[r2SCAN] Sc6RuPt5 (Cmmm): wavelength (dip in reflectance) = 410 nm, reflectance (dip in reflectance) = 27 %
[r2SCAN] Sr2TmSbO6 (P21/c) (remark: 4f levels left out): gap slope with pressure = 68.2 meV/GPa, computed gap slope with log volume = -10.4 eV, computed least direct gap slope with log volume = -10.7 eV, hydrostatic bulk modulus = 152 GPa
[r2SCAN+rVV10] C24H26Cl2CoN4O16 (P-1): magnetic moment = 0.04 μB/atom
[r2SCAN] MgFe3Ru3P4 (P-6m2): magnetic moment = 0.00 μB/atom